Calculated properties

We ran DFT-r2SCAN on Ni diffusing by the vacancy mechanism in AlIr (space group Pm3̄m) (substituting for Ir, as a complex with a vacant Ir site) and found that its QTAIM charge of Ni in the ground-state configuration is -0.87 e, its magnetic moment of Ni in the lowest-energy state is 0.61 μ_B, its ΔV_rel (ground state) is -7.7 Å³, its shortest Ni-Al distance in the lowest-energy state is 2.53 Å and its shortest Ni-Ir distance in the lowest-energy state is 2.98 Å.
We ran DFT-r2SCAN on Ni_i in amorphous Ta₃N₅ (net charge +2, mean of the cells) (remark: a learned potential made the glass) and found that its atoms-in-molecules charge of Ni at the migration TS is 0.76 e, its M_tot (migration transition state) is 1 μ_B, its nearest-neighbour distance of Ni at the migration saddle point is 1.83 Å and its network deformation energy of the glass in the activated state of the diffusion hop is 2.12 eV.
When Ni diffusing by the vacancy mechanism in TiSi (space group Pnma) (Si-site substitution plus Si vacancy, b < c < a cell convention) is calculated with DFT-r2SCAN, the Q_B(Ni, TS) from Bader charge analysis is -1.47 e, the μ(Ni) at the transition state is 0.01 μ_B, the relaxation volume at the saddle point is 3.6 Å³, the shortest Ni-Si interatomic distance at the saddle point is 2.25 Å and the shortest Ni-Ti interatomic distance at the saddle point is 2.34 Å.
We ran DFT-r2SCAN on Ni diffusing by the vacancy mechanism in VN (space group P6̄m2) (substituting for V, as a complex with a vacant V site) and found that its Q_B(Ni, TS) from Bader charge analysis is 0.59 e, its μ(Ni) at the transition state is 0.6 μ_B, its relaxation volume at the saddle point is 0.6 Å³, its shortest Ni-N interatomic distance at the saddle point is 1.95 Å and its shortest Ni-V interatomic distance at the saddle point is 2.35 Å.
We ran DFT-r2SCAN on an extra Ni atom in amorphous AlN (charge 0, mean over cells' lowest sites) (remark: a learned potential made the glass) and found that its Q_B(Ni) is -0.30 e and its total magnetisation is 0.0 μ_B.
We ran DFT-r2SCAN on Ni_i in amorphous ZnSnO₃ (net charge +2, mean of the cells) (remark: a learned potential made the glass) and found that its atoms-in-molecules charge of Ni at the migration TS is 1.17 e, its M_tot (migration transition state) is 2 μ_B, its nearest-neighbour distance of Ni at the migration saddle point is 1.88 Å and its network deformation energy of the glass in the activated state of the diffusion hop is 2.78 eV.